Calculated properties

amorphous InGaZnO4, Ga atom (with a share of the trapped electrons; neighbours O at 1.88, 1.93 and 1.97 Å; nearest metal Ga at 3.12 Å; 1.76 Å from the defect) at an O vacancy (charge 0; the missing O was bonded to 1 In and 3 Ga; nearest metals Ga at 1.8 Å, Ga at 2.3 Å, Ga at 2.3 Å, In at 2.4 Å and Ga at 3.6 Å) / LAK ΔSCF on r²SCAN geometries (remark: not checked against measurements; a learned potential made the glass; it may ionize in a larger cell) / core-level Ga 2p binding-energy shift (relative to its element's mean in the defect-free film) -1.23 eV